Relaxed structures from a DFT study of the reaction N-H* + Sn(tBu)(NMe2)3 → N-Sn(tBu)(NMe2)2* + HNMe2 (first ligand exchange) on β-Si3N4(0001) with 6.0 NH2 and 6.0 NH per nm²

They can include metastable forms, forms that only their symmetry keeps from distorting, and reference structures, such as a clean host or a free molecule. Many lattices were held, and may come from another functional. Learned potentials proposed many of the starting structures, and made any amorphous part.

A slab (10 C, 72 H, 72 N, 45 Si and 1 Sn atoms), relaxed in r2SCAN+rVV10 with the first 60 atoms held:
200
Lattice="13.1581 0 0 -6.5791 11.3953 0 0 0 30" pbc="T T F"
H 10.907 0.976 6
H 6.859 1.361 6
H 1.971 1.461 6
H 4.328 4.775 6
H 0.28 5.159 6
H 8.55 5.26 6
H -2.251 8.573 6
H 6.859 8.958 6
H 1.971 9.058 6
H 4.546 1.866 6.36
H -0.657 2.727 6.36
H 9.268 3.005 6.359
H -2.033 5.664 6.36
H 5.922 6.525 6.36
H 2.69 6.803 6.359
H 4.546 9.463 6.36
H -0.657 10.323 6.36
H -3.89 10.602 6.359
N 8.772 0 7.197
Si 10.487 0.212 7.197
Si 7.731 1.378 7.197
Si 1.52 2.207 7.197
N -0.203 2.392 7.197
N 4.609 2.426 7.197
N 8.752 2.779 7.197
N 2.193 3.798 7.197
Si 3.908 4.011 7.197
Si 1.152 5.177 7.197
Si 8.099 6.006 7.197
N -1.97 6.225 7.197
N 6.376 6.19 7.197
N 2.173 6.577 7.197
N -4.386 7.597 7.197
Si -2.672 7.809 7.197
Si 7.731 8.975 7.197
Si 1.52 9.804 7.197
N -0.203 9.989 7.197
N 4.609 10.023 7.197
N -4.406 10.375 7.197
N 4.386 0 8.649
N 10.985 1.02 8.649
N 1.97 1.372 8.649
N 6.782 1.406 8.649
Si 5.059 1.591 8.649
Si -1.152 2.42 8.649
Si 9.251 3.586 8.649
N -2.193 3.798 8.649
N 4.406 4.818 8.649
N 0.203 5.205 8.649
N 8.549 5.171 8.649
Si -1.52 5.39 8.649
Si 5.427 6.218 8.649
Si 2.672 7.384 8.649
N 4.386 7.597 8.649
N -2.173 8.617 8.649
N 1.97 8.969 8.649
N 6.782 9.003 8.649
Si 5.059 9.188 8.649
Si -1.152 10.017 8.649
Si -3.908 11.183 8.649
N 8.772 0 10.129
Si 10.493 0.2 10.103
Si 7.738 1.39 10.102
Si 1.505 2.208 10.102
N -0.219 2.391 10.094
N 4.618 2.414 10.094
N 8.76 2.792 10.094
N 2.193 3.798 10.132
Si 3.914 3.998 10.102
Si 1.159 5.189 10.102
Si 8.085 6.006 10.102
N -1.963 6.211 10.095
N 6.36 6.191 10.095
N 2.181 6.59 10.094
N -4.386 7.597 10.132
Si -2.664 7.798 10.102
Si 7.738 8.988 10.102
Si 1.506 9.805 10.102
N -0.219 9.989 10.094
N 4.618 10.01 10.094
N -4.398 10.389 10.095
N 4.388 0.001 11.648
N 10.993 0.998 11.556
N 1.952 1.375 11.556
N 6.797 1.423 11.556
Si 5.079 1.588 11.555
Si -1.164 2.404 11.556
Si 9.245 3.598 11.557
N 10.964 3.796 11.648
N 4.412 4.803 11.555
N 0.213 5.218 11.555
N 8.53 5.173 11.557
Si -1.507 5.382 11.555
Si 5.415 6.21 11.555
Si 2.666 7.403 11.554
N 4.385 7.599 11.648
N -2.166 8.599 11.557
N 1.948 8.973 11.555
N 6.795 9.019 11.557
Si 5.074 9.187 11.557
Si -1.16 10.006 11.556
Si -3.909 11.198 11.555
N -0.152 2.428 12.932
N 4.552 2.454 12.931
N 8.756 2.723 12.94
N -2.021 6.245 12.938
N 6.42 6.224 12.938
N 2.179 6.514 12.93
N -0.158 10.019 12.939
N 4.56 10.047 12.94
N -4.397 10.32 12.938
Si 10.476 0.228 13.026
Si 7.722 1.361 13.026
Si 1.54 2.21 13.016
Si 3.896 4.028 13.015
Si 1.144 5.16 13.015
Si 8.114 6.008 13.016
Si -2.681 7.82 13.016
Si 7.727 8.961 13.016
Si 1.538 9.805 13.025
N 8.772 0 13.186
N 2.193 3.799 13.187
N -4.386 7.596 13.183
H 4.136 1.819 13.614
H 9.527 2.659 13.607
H -0.493 3.106 13.614
H -2.447 5.612 13.616
H 2.936 6.472 13.613
H 6.085 6.91 13.616
H 4.116 9.41 13.605
H -3.635 10.267 13.616
H -0.487 10.72 13.606
N 10.935 1.138 14.408
N 6.705 1.306 14.408
N 2.097 1.373 14.426
N 4.343 4.927 14.427
N 0.143 5.1 14.427
N 8.669 5.168 14.424
N -2.23 8.72 14.423
N 6.721 8.9 14.422
N 2.094 8.951 14.404
H 1.784 0.417 14.541
H 11.914 1.361 14.519
H 6.024 2.043 14.521
H 8.363 4.208 14.522
H 5.327 5.132 14.543
H -0.529 5.848 14.541
H 1.798 7.991 14.516
H -1.244 8.933 14.519
H 6.042 9.646 14.517
H 7.094 0.988 15.292
H 10.469 0.957 15.294
H 1.992 1.902 15.283
H 3.935 4.572 15.283
H 0.653 4.927 15.284
H 8.556 5.685 15.287
H -2.618 8.361 15.286
H 7.224 8.744 15.286
H 2.189 9.442 15.29
H 4.385 8.756 16.109
H -1.17 10.836 16.123
H 9.977 3.184 16.162
H 8.37 2.502 16.424
H 0.224 9.78 16.367
H 4.596 10.486 16.394
C 9.335 2.69 16.904
C 4.277 9.55 16.861
C -0.421 10.513 16.86
H 2.481 7.598 17.024
H 5.376 1.653 17.109
H 11.922 2.109 17.117
N 6.937 0.265 17.297
N 9.947 1.437 17.32
N 2.886 9.639 17.277
H 9.184 3.399 17.738
H 4.966 9.314 17.693
H -0.962 10.012 17.684
C 2.403 8.375 17.8
C 6.092 1.299 17.867
C 11.27 1.648 17.875
H 1.35 8.447 18.09
Sn 2.2 11.364 18.132
H 11.729 0.697 18.167
H 6.688 2.161 18.183
H 5.5 0.956 18.735
H 2.974 8.013 18.675
H 11.279 2.315 18.756
C 2.191 11.297 20.34
H 1.12 9.395 20.443
H 3.668 9.687 20.39
H 0.06 10.814 20.439
H 9.421 1.979 20.533
H 4.369 11.308 20.51
H 7.663 1.769 20.589
C 1.021 10.427 20.791
C 3.513 10.69 20.798
C 8.618 1.32 20.878
H 0.982 10.399 21.891
H 3.526 10.605 21.896
H 8.653 1.306 21.978

A slab (8 C, 65 H, 71 N, 45 Si and 1 Sn atoms), relaxed in r2SCAN+rVV10 with the first 60 atoms held:
190
Lattice="13.1581 0 0 -6.5791 11.3953 0 0 0 30" pbc="T T F"
H 10.907 0.976 6
H 6.859 1.361 6
H 1.971 1.461 6
H 4.328 4.775 6
H 0.28 5.159 6
H 8.55 5.26 6
H -2.251 8.573 6
H 6.859 8.958 6
H 1.971 9.058 6
H 4.546 1.866 6.36
H -0.657 2.727 6.36
H 9.269 3.005 6.359
H -2.033 5.664 6.36
H 5.922 6.525 6.36
H 2.689 6.803 6.359
H 4.546 9.463 6.36
H -0.657 10.323 6.36
H -3.89 10.602 6.359
N 8.772 0 7.197
Si 10.487 0.212 7.197
Si 7.731 1.379 7.197
Si 1.52 2.207 7.197
N -0.203 2.392 7.197
N 4.609 2.426 7.197
N 8.752 2.779 7.197
N 2.193 3.798 7.197
Si 3.908 4.011 7.197
Si 1.152 5.177 7.197
Si 8.099 6.006 7.197
N -1.97 6.225 7.197
N 6.376 6.191 7.197
N 2.173 6.577 7.197
N -4.386 7.597 7.197
Si -2.672 7.809 7.197
Si 7.731 8.975 7.197
Si 1.52 9.804 7.197
N -0.203 9.989 7.197
N 4.609 10.023 7.197
N -4.406 10.375 7.197
N 4.386 0 8.649
N 10.985 1.02 8.649
N 1.97 1.372 8.649
N 6.783 1.406 8.649
Si 5.059 1.591 8.649
Si -1.152 2.42 8.649
Si 9.251 3.586 8.649
N -2.193 3.799 8.649
N 4.406 4.818 8.649
N 0.203 5.205 8.649
N 8.549 5.171 8.649
Si -1.52 5.389 8.649
Si 5.427 6.218 8.649
Si 2.672 7.384 8.649
N 4.386 7.597 8.649
N -2.173 8.617 8.649
N 1.97 8.969 8.649
N 6.782 9.003 8.649
Si 5.059 9.188 8.649
Si -1.152 10.017 8.649
Si -3.908 11.183 8.649
Si 10.492 0.199 10.101
Si 7.738 1.39 10.103
Si 1.506 2.208 10.101
N -0.217 2.391 10.092
N 4.617 2.413 10.093
N 8.762 2.79 10.092
N 2.193 3.799 10.131
Si 3.914 3.998 10.1
Si 1.16 5.191 10.101
Si 8.085 6.006 10.101
N -1.961 6.211 10.092
N 6.359 6.191 10.094
N 2.179 6.595 10.098
N -4.387 7.597 10.131
Si -2.665 7.796 10.099
Si 7.737 8.987 10.1
Si 1.505 9.802 10.11
N -0.219 9.987 10.093
N 4.613 10.007 10.094
N -4.4 10.389 10.094
N 2.192 11.393 10.132
Si -1.168 10.007 11.549
N 4.384 0.002 11.638
N 10.994 0.999 11.552
N 1.951 1.377 11.556
N 6.798 1.43 11.558
Si 5.079 1.587 11.553
Si -1.161 2.404 11.553
Si 9.251 3.601 11.552
N -2.188 3.796 11.638
N 4.41 4.8 11.554
N 0.219 5.226 11.557
N 8.53 5.172 11.553
Si -1.503 5.381 11.551
Si 5.413 6.206 11.554
Si 2.661 7.405 11.563
N -2.165 8.595 11.553
N 1.938 8.974 11.579
N 6.791 9.017 11.553
Si 5.07 9.182 11.556
Si -3.913 11.2 11.553
N 4.382 7.595 11.651
N -0.155 2.426 12.933
N 4.555 2.446 12.933
N 8.769 2.73 12.936
N -2.025 6.238 12.931
N 6.42 6.219 12.934
N -0.172 10.047 12.934
N 4.545 10.044 12.935
N -4.399 10.318 12.934
Si 10.475 0.233 13.019
Si 7.729 1.379 13.027
Si 1.537 2.211 13.017
Si 3.9 4.019 13.014
Si 1.144 5.158 13.02
Si 8.113 6.001 13.016
N 2.184 6.521 12.953
Si -2.686 7.81 13.007
Si 7.728 8.956 13.008
Si 1.52 9.827 13.045
N 8.769 0.01 13.178
N 2.195 3.8 13.186
N 8.769 7.591 13.174
H 4.137 1.813 13.616
H 9.525 2.673 13.622
H -0.498 3.104 13.615
H -2.459 5.605 13.605
H 2.975 6.424 13.594
H 6.084 6.901 13.616
H 4.149 9.413 13.631
H -3.64 10.269 13.615
H -0.502 10.77 13.575
N 10.923 1.119 14.426
N 6.734 1.324 14.425
N 2.099 1.375 14.424
N 4.355 4.923 14.415
N 0.128 5.085 14.414
N 8.676 5.174 14.424
H 1.768 7.988 14.392
N -2.225 8.7 14.41
N 6.717 8.895 14.41
H 1.783 0.422 14.549
H 11.908 1.336 14.511
H 5.342 5.12 14.527
H -0.569 5.808 14.526
H -1.237 8.9 14.494
N 1.963 8.986 14.49
H 6.065 9.662 14.511
H 6.047 2.052 14.555
H 8.384 4.215 14.556
H 10.58 0.631 15.254
H 7.167 1.036 15.297
H 2.017 1.908 15.281
H 3.946 4.585 15.277
H 0.593 4.867 15.284
H 8.608 5.706 15.282
H -2.608 8.354 15.281
H 7.22 8.732 15.274
H -0.971 10.621 15.563
H 2.282 6.406 15.811
H 4.842 9.049 16.376
Sn 1.915 9.524 16.451
H -0.066 7.102 16.629
H 5.669 10.592 16.631
C -0.921 10.715 16.644
C 2.645 6.565 16.83
H 3.709 6.812 16.762
N 3.577 10.665 16.841
H 5.1 0.232 16.907
C 4.835 9.962 16.981
H -1.463 9.865 17.097
N 0.45 10.833 17.107
H 10.935 1.148 17.36
H 2.562 5.603 17.362
H 9.176 1.005 17.497
C 0.369 7.218 17.629
C 1.84 7.625 17.57
C 10.116 0.47 17.651
H 5.063 9.682 18.026
H 0.264 6.251 18.144
H -0.236 7.948 18.178
C 0.454 11.001 18.553
H 10.236 0.272 18.731
H 6.568 0.566 18.82
C 2.396 7.825 18.977
H 3.446 8.132 18.963
H 1.469 11.005 18.957
H -0.115 10.213 19.08
H 2.339 6.878 19.535
H 1.831 8.57 19.544

A slab (8 C, 65 H, 71 N, 45 Si and 1 Sn atoms), relaxed in r2SCAN+rVV10 with the first 60 atoms held:
190
Lattice="13.1581 0 0 -6.5791 11.3953 0 0 0 30" pbc="T T F"
H 10.907 0.976 6
H 6.859 1.361 6
H 1.971 1.461 6
H 4.328 4.775 6
H 0.28 5.159 6
H 8.55 5.26 6
H -2.251 8.573 6
H 6.859 8.958 6
H 1.971 9.058 6
H 4.546 1.866 6.36
H -0.657 2.727 6.36
H 9.269 3.005 6.359
H -2.033 5.664 6.36
H 5.922 6.525 6.36
H 2.689 6.803 6.359
H 4.546 9.463 6.36
H -0.657 10.323 6.36
H -3.89 10.602 6.359
N 8.772 0 7.197
Si 10.487 0.212 7.197
Si 7.731 1.379 7.197
Si 1.52 2.207 7.197
N -0.203 2.392 7.197
N 4.609 2.426 7.197
N 8.752 2.779 7.197
N 2.193 3.798 7.197
Si 3.908 4.011 7.197
Si 1.152 5.177 7.197
Si 8.099 6.006 7.197
N -1.97 6.225 7.197
N 6.376 6.191 7.197
N 2.173 6.577 7.197
N -4.386 7.597 7.197
Si -2.672 7.809 7.197
Si 7.731 8.975 7.197
Si 1.52 9.804 7.197
N -0.203 9.989 7.197
N 4.609 10.023 7.197
N -4.406 10.375 7.197
N 4.386 0 8.649
N 10.985 1.02 8.649
N 1.97 1.372 8.649
N 6.783 1.406 8.649
Si 5.059 1.591 8.649
Si -1.152 2.42 8.649
Si 9.251 3.586 8.649
N -2.193 3.799 8.649
N 4.406 4.818 8.649
N 0.203 5.205 8.649
N 8.549 5.171 8.649
Si -1.52 5.389 8.649
Si 5.427 6.218 8.649
Si 2.672 7.384 8.649
N 4.386 7.597 8.649
N -2.173 8.617 8.649
N 1.97 8.969 8.649
N 6.782 9.003 8.649
Si 5.059 9.188 8.649
Si -1.152 10.017 8.649
Si -3.908 11.183 8.649
Si 10.492 0.199 10.097
Si 7.74 1.388 10.098
Si 1.507 2.209 10.1
N -0.217 2.395 10.092
N 4.613 2.412 10.091
N 8.76 2.792 10.093
N 2.192 3.801 10.13
Si 3.912 3.998 10.099
Si 1.158 5.192 10.103
Si 8.084 6.007 10.101
N -1.962 6.211 10.094
N 6.358 6.192 10.096
N 2.18 6.595 10.1
N -4.386 7.597 10.129
Si -2.664 7.797 10.1
Si 7.737 8.987 10.101
Si 1.507 9.801 10.11
N -0.218 9.985 10.096
N 4.614 10.007 10.094
N -4.4 10.388 10.093
N 2.192 11.393 10.127
N 10.991 1.006 11.542
N 6.791 1.421 11.547
Si 5.072 1.58 11.547
N 1.956 1.375 11.552
Si -1.162 2.407 11.552
Si 9.247 3.604 11.552
N -2.192 3.798 11.645
N 4.411 4.798 11.554
N 0.215 5.223 11.558
N 8.529 5.175 11.554
Si -1.506 5.385 11.556
Si 5.413 6.206 11.557
Si 2.662 7.404 11.566
N -2.165 8.597 11.555
N 1.947 8.976 11.577
N 6.792 9.015 11.554
Si 5.073 9.186 11.558
Si -1.159 10.002 11.559
Si -3.913 11.196 11.554
N -2.193 11.389 11.644
N 4.382 7.597 11.659
N -0.156 2.408 12.932
N 4.559 2.436 12.931
N 8.751 2.737 12.936
N -2.026 6.247 12.94
N 6.415 6.214 12.94
N -0.156 10.027 12.948
N 4.568 10.064 12.936
N -4.409 10.322 12.935
Si 10.48 0.244 13.01
Si 7.723 1.374 13.004
Si 1.536 2.203 13.015
Si 3.9 4.008 13.009
Si 1.142 5.151 13.02
Si 8.11 6.004 13.016
N 2.176 6.52 12.956
Si -2.695 7.819 13.009
Si 7.718 8.962 13.018
Si 1.544 9.828 13.047
N 8.775 0.019 13.158
N 2.196 3.793 13.176
N 8.762 7.595 13.176
H 4.128 1.803 13.608
H 9.523 2.661 13.603
H -0.506 3.065 13.631
H -2.463 5.613 13.611
H 2.966 6.411 13.597
H 6.085 6.904 13.617
H 4.163 9.437 13.632
H -3.652 10.272 13.618
H -0.492 10.724 13.615
N 10.876 1.154 14.411
N 6.731 1.301 14.422
N 2.107 1.376 14.422
N 4.352 4.898 14.413
N 0.131 5.063 14.416
N 8.675 5.175 14.424
H 1.86 8.02 14.425
N -2.251 8.74 14.399
N 6.72 8.887 14.426
H 6.048 2.043 14.522
H 8.384 4.213 14.541
H 5.333 5.112 14.536
H -0.566 5.787 14.528
H -1.269 8.974 14.47
N 2.073 9.018 14.479
H 1.789 0.427 14.567
H 11.846 1.325 14.632
H 6.051 9.629 14.582
H 10.323 0.875 15.219
H 7.303 1.227 15.254
H 2.061 1.919 15.274
H 3.925 4.581 15.273
H 0.622 4.883 15.282
H 8.584 5.7 15.284
H 3.999 7.382 15.349
H -2.616 8.396 15.277
H 7.21 8.646 15.277
H -0.168 7.607 15.863
H -0.98 10.181 16.229
C 4.224 7.331 16.415
Sn 2.182 9.578 16.443
H 5.311 7.174 16.503
H 3.732 6.429 16.828
N 9.335 0.11 16.915
C 0.04 7.578 16.936
H 0.871 6.88 17.097
N 3.825 8.545 17.085
H 4.793 11.004 17.083
H 7.357 0.807 17.156
H 11.007 1.341 17.25
H 8.61 2.053 17.284
C -0.827 9.91 17.277
H -0.844 7.154 17.436
C 10.655 0.325 17.488
C 8.367 1.004 17.521
C 0.347 8.962 17.503
H -1.755 9.433 17.63
H -0.71 10.835 17.848
C 4.168 8.53 18.489
H 10.661 0.233 18.588
H 8.337 0.923 18.623
H 5.262 8.531 18.624
H 3.783 7.638 19.016
C 0.652 8.859 18.993
H 3.775 9.411 19.004
H 1.451 8.143 19.202
H 0.94 9.825 19.423
H -0.245 8.517 19.531

A slab (8 C, 65 H, 71 N, 45 Si and 1 Sn atoms), relaxed in r2SCAN+rVV10 with the first 60 atoms held:
190
Lattice="13.1581 0 0 -6.5791 11.3953 0 0 0 30" pbc="T T F"
H 10.907 0.976 6
H 6.859 1.361 6
H 1.971 1.461 6
H 4.328 4.775 6
H 0.28 5.159 6
H 8.55 5.26 6
H -2.251 8.573 6
H 6.859 8.958 6
H 1.971 9.058 6
H 4.546 1.866 6.36
H -0.657 2.727 6.36
H 9.269 3.005 6.359
H -2.033 5.664 6.36
H 5.922 6.525 6.36
H 2.689 6.803 6.359
H 4.546 9.463 6.36
H -0.657 10.323 6.36
H -3.89 10.602 6.359
N 8.772 0 7.197
Si 10.487 0.212 7.197
Si 7.731 1.379 7.197
Si 1.52 2.207 7.197
N -0.203 2.392 7.197
N 4.609 2.426 7.197
N 8.752 2.779 7.197
N 2.193 3.798 7.197
Si 3.908 4.011 7.197
Si 1.152 5.177 7.197
Si 8.099 6.006 7.197
N -1.97 6.225 7.197
N 6.376 6.191 7.197
N 2.173 6.577 7.197
N -4.386 7.597 7.197
Si -2.672 7.809 7.197
Si 7.731 8.975 7.197
Si 1.52 9.804 7.197
N -0.203 9.989 7.197
N 4.609 10.023 7.197
N -4.406 10.375 7.197
N 4.386 0 8.649
N 10.985 1.02 8.649
N 1.97 1.372 8.649
N 6.783 1.406 8.649
Si 5.059 1.591 8.649
Si -1.152 2.42 8.649
Si 9.251 3.586 8.649
N -2.193 3.799 8.649
N 4.406 4.818 8.649
N 0.203 5.205 8.649
N 8.549 5.171 8.649
Si -1.52 5.389 8.649
Si 5.427 6.218 8.649
Si 2.672 7.384 8.649
N 4.386 7.597 8.649
N -2.173 8.617 8.649
N 1.97 8.969 8.649
N 6.782 9.003 8.649
Si 5.059 9.188 8.649
Si -1.152 10.017 8.649
Si -3.908 11.183 8.649
Si 10.491 0.199 10.098
Si 7.739 1.388 10.1
Si 1.506 2.208 10.101
N -0.217 2.391 10.093
N 4.615 2.412 10.094
N 8.76 2.791 10.091
N 2.194 3.799 10.131
Si 3.914 3.998 10.1
Si 1.16 5.19 10.1
Si 8.085 6.007 10.101
N -1.961 6.213 10.093
N 6.359 6.191 10.095
N 2.182 6.593 10.096
N -4.387 7.597 10.13
Si -2.665 7.798 10.102
Si 7.737 8.987 10.101
Si 1.505 9.801 10.109
N -0.22 9.986 10.096
N 4.615 10.007 10.095
N -4.399 10.389 10.094
N 2.192 11.392 10.128
N 10.991 1.001 11.547
Si 9.252 3.604 11.548
N 1.953 1.374 11.555
N 6.792 1.424 11.551
Si 5.074 1.583 11.552
Si -1.162 2.403 11.553
N -2.188 3.797 11.64
N 4.411 4.798 11.556
N 0.217 5.22 11.552
N 8.532 5.175 11.552
Si -1.503 5.383 11.552
Si 5.415 6.207 11.556
Si 2.663 7.402 11.56
N -2.169 8.598 11.556
N 1.941 8.972 11.574
N 6.793 9.019 11.556
Si 5.072 9.187 11.56
Si -1.163 10.003 11.559
Si -3.911 11.197 11.554
N -2.194 11.393 11.645
N 4.383 7.598 11.657
N -0.159 2.406 12.937
N 4.563 2.441 12.939
N 8.764 2.732 12.927
N -2.017 6.247 12.931
N 6.423 6.22 12.937
N 2.187 6.505 12.946
N -0.167 10.023 12.945
N 4.559 10.058 12.942
N -4.4 10.32 12.938
Si 10.469 0.239 13.013
Si 7.729 1.376 13.007
Si 1.534 2.2 13.019
Si 3.898 4.011 13.013
Si 1.139 5.147 13.015
Si 8.118 6.005 13.016
Si -2.68 7.818 13.018
Si 7.727 8.958 13.014
Si 1.528 9.819 13.047
N 8.765 0.009 13.16
N 2.193 3.79 13.183
N 8.771 7.596 13.176
H 4.14 1.808 13.619
H 9.531 2.663 13.6
H -0.509 3.074 13.625
H -2.43 5.614 13.618
H 2.985 6.39 13.576
H 6.092 6.911 13.613
H 4.132 9.429 13.623
H -3.637 10.266 13.614
H -0.535 10.669 13.642
H 1.882 7.954 14.283
N 10.856 1.154 14.418
N 2.103 1.37 14.425
N 6.764 1.351 14.443
N 4.346 4.921 14.414
N 0.121 5.068 14.406
N 8.676 5.174 14.425
N -2.252 8.699 14.438
N 6.717 8.893 14.419
N 2.047 8.953 14.446
H 6.095 2.107 14.538
H 8.388 4.212 14.541
H 5.329 5.138 14.522
H 6.056 9.652 14.53
H 1.797 0.414 14.551
H 11.826 1.332 14.637
H -0.534 5.823 14.556
H -1.272 8.843 14.648
H 10.314 0.851 15.224
H 7.351 1.283 15.269
H 2.029 1.901 15.283
H 3.943 4.586 15.279
H 0.591 4.809 15.262
H 8.586 5.699 15.285
H -2.736 8.369 15.265
H 7.213 8.703 15.281
H 4.379 7.501 15.775
H 2.213 6.164 15.924
H -0.622 11.076 15.888
Sn 1.885 9.295 16.444
H 4.742 10.459 16.46
H -1.972 10.224 16.632
C -0.926 10.527 16.782
C 4.339 7.52 16.868
N 2.787 11.119 16.891
C 2.179 6.315 17.006
N -0.095 9.36 17.006
H 4.809 6.591 17.225
H 4.956 8.35 17.221
C 4.201 11.02 17.228
H 11.225 0.63 17.269
H 1.13 6.3 17.316
C 2.909 7.594 17.405
H 2.674 5.451 17.477
H 7.618 0.644 17.627
H -0.919 11.229 17.637
C 8.676 0.544 17.876
H 9.115 1.553 17.886
H -1.59 8.359 18.076
C -0.532 8.646 18.187
H 4.395 10.548 18.208
H 0.036 7.726 18.334
H 8.744 0.155 18.908
C 2.937 7.756 18.923
H -0.46 9.243 19.115
H 3.455 8.671 19.228
H 3.479 6.91 19.372
H 1.938 7.774 19.366

A slab (8 C, 65 H, 71 N, 45 Si and 1 Sn atoms), relaxed in r2SCAN+rVV10 with the first 60 atoms held:
190
Lattice="13.1581 0 0 -6.5791 11.3953 0 0 0 30" pbc="T T F"
H 10.907 0.976 6
H 6.859 1.361 6
H 1.971 1.461 6
H 4.328 4.775 6
H 0.28 5.159 6
H 8.55 5.26 6
H -2.251 8.573 6
H 6.859 8.958 6
H 1.971 9.058 6
H 4.546 1.866 6.36
H -0.657 2.727 6.36
H 9.268 3.005 6.359
H -2.033 5.664 6.36
H 5.922 6.525 6.36
H 2.69 6.803 6.359
H 4.546 9.463 6.36
H -0.657 10.323 6.36
H -3.89 10.602 6.359
N 8.772 0 7.197
Si 10.487 0.212 7.197
Si 7.731 1.378 7.197
Si 1.52 2.207 7.197
N -0.203 2.392 7.197
N 4.609 2.426 7.197
N 8.752 2.779 7.197
N 2.193 3.798 7.197
Si 3.908 4.011 7.197
Si 1.152 5.177 7.197
Si 8.099 6.006 7.197
N -1.97 6.225 7.197
N 6.376 6.19 7.197
N 2.173 6.577 7.197
N -4.386 7.597 7.197
Si -2.672 7.809 7.197
Si 7.731 8.975 7.197
Si 1.52 9.804 7.197
N -0.203 9.989 7.197
N 4.609 10.023 7.197
N -4.406 10.375 7.197
N 4.386 0 8.649
N 10.985 1.02 8.649
N 1.97 1.372 8.649
N 6.782 1.406 8.649
Si 5.059 1.591 8.649
Si -1.152 2.42 8.649
Si 9.251 3.586 8.649
N -2.193 3.798 8.649
N 4.406 4.818 8.649
N 0.203 5.205 8.649
N 8.549 5.171 8.649
Si -1.52 5.39 8.649
Si 5.427 6.218 8.649
Si 2.672 7.384 8.649
N 4.386 7.597 8.649
N -2.173 8.617 8.649
N 1.97 8.969 8.649
N 6.782 9.003 8.649
Si 5.059 9.188 8.649
Si -1.152 10.017 8.649
Si -3.908 11.183 8.649
Si 10.491 0.2 10.1
Si 7.738 1.391 10.104
Si 1.506 2.209 10.101
N -0.217 2.392 10.092
N 4.617 2.413 10.093
N 8.762 2.791 10.092
N 2.193 3.8 10.132
Si 3.914 3.998 10.101
Si 1.16 5.192 10.102
Si 8.084 6.006 10.101
N -1.961 6.211 10.093
N 6.359 6.19 10.095
N 2.18 6.596 10.099
N -4.386 7.597 10.131
Si -2.665 7.796 10.099
Si 7.737 8.988 10.1
Si 1.505 9.803 10.11
N -0.22 9.987 10.093
N 4.614 10.008 10.094
N -4.4 10.39 10.094
N 2.192 11.393 10.132
N 10.994 1 11.55
Si -1.168 10.007 11.55
N 4.384 0.002 11.64
N 1.951 1.377 11.556
N 6.798 1.43 11.559
Si 5.079 1.587 11.554
Si -1.161 2.405 11.552
Si 9.252 3.601 11.552
N -2.188 3.796 11.637
N 4.409 4.801 11.555
N 0.219 5.227 11.558
N 8.531 5.172 11.553
Si -1.502 5.381 11.551
Si 5.413 6.206 11.554
Si 2.662 7.406 11.564
N -2.165 8.595 11.554
N 1.939 8.975 11.579
N 6.791 9.018 11.553
Si 5.07 9.183 11.556
Si -3.912 11.2 11.554
N 4.382 7.596 11.651
N -0.153 2.431 12.93
N 4.553 2.447 12.931
N 8.77 2.73 12.935
N -2.025 6.237 12.932
N 6.42 6.218 12.934
N -0.171 10.045 12.934
N 4.545 10.046 12.935
N -4.398 10.316 12.935
Si 10.476 0.236 13.018
Si 7.728 1.382 13.028
Si 1.538 2.212 13.017
Si 3.901 4.02 13.015
Si 1.145 5.161 13.022
Si 8.113 6 13.017
N 2.183 6.525 12.955
Si -2.687 7.809 13.007
Si 7.728 8.955 13.009
Si 1.521 9.827 13.045
N 8.769 0.012 13.185
N 2.196 3.802 13.186
N 8.769 7.59 13.175
H 4.14 1.814 13.617
H 9.526 2.672 13.621
H -0.498 3.106 13.614
H -2.458 5.603 13.606
H 2.973 6.431 13.599
H 6.083 6.898 13.618
H 4.147 9.416 13.629
H -3.637 10.264 13.613
H -0.502 10.768 13.575
N 10.929 1.13 14.416
N 6.73 1.334 14.423
N 2.097 1.374 14.423
N 4.355 4.92 14.418
N 0.134 5.09 14.42
N 8.674 5.173 14.425
H 1.769 7.995 14.415
N -2.227 8.698 14.41
N 6.717 8.895 14.412
H 1.785 0.418 14.54
H 11.915 1.344 14.495
H 5.341 5.116 14.537
H -0.562 5.814 14.537
H -1.238 8.892 14.502
N 1.969 8.993 14.492
H 6.068 9.665 14.514
H 6.045 2.065 14.55
H 8.383 4.214 14.559
H 10.588 0.641 15.245
H 7.152 1.038 15.298
H 2.008 1.899 15.284
H 3.938 4.588 15.278
H 0.605 4.872 15.288
H 8.61 5.707 15.283
H -2.62 8.36 15.279
H 7.225 8.734 15.273
H -0.98 10.607 15.54
H 2.401 6.457 15.876
H 4.849 9.135 16.376
Sn 1.926 9.582 16.44
H 0.028 7.1 16.642
C -0.931 10.719 16.619
H 5.667 10.687 16.606
H 3.804 6.947 16.823
N 3.573 10.75 16.812
H 5.069 0.227 16.867
C 2.749 6.661 16.892
C 4.836 10.057 16.965
H -1.452 9.864 17.088
N 0.438 10.876 17.075
H 10.923 1.241 17.309
H 9.164 1.1 17.428
H 2.702 5.713 17.453
C 10.102 0.568 17.602
C 0.442 7.254 17.645
C 1.9 7.711 17.596
H 5.064 9.796 18.015
H 0.364 6.296 18.181
H -0.196 7.974 18.167
C 0.444 11.087 18.515
H 10.211 0.388 18.687
H 6.537 0.649 18.756
H 1.46 11.126 18.915
C 2.428 7.96 19.004
H 3.466 8.306 18.999
H -0.106 10.303 19.067
H 1.828 8.696 19.547
H 2.397 7.024 19.582
